Pt7Al [Fm-3m, cubic], Hg replacing Al (Hg(Al)), 1 in 4 | optB86b-vdW | density of states within about 0.4 eV of the Fermi level 1.003 states/eV per atom
K2PdS2 [Cmc21], (010) surface, 17.2 Å film | LDA (remark: doubtful: it includes the strain energy of another functional's geometry) | surface energy 0.58 J/m²
Cd8Se5Te3 [Pm, monoclinic], neutral Te on the Se site (Te(Se)) (site 2 of 5), 32-atom cell | HSE06 | calculated widest gap near the Fermi level 1.234 eV | calculated gap between filled and empty levels 1.234 eV
scheelite-type CsTcO4 [I41/a], (001) surface, 10.4 Å film | GGA-PBEsol | surface energy 0.11 J/m²